Simulation summary

BiSbAs$_2$ (Pm, no. 6), Ge$_{As}$ (next to 2 Bi and 4 Sb), 1/16 substitution / PBEsol / substitution energy 0.4 eV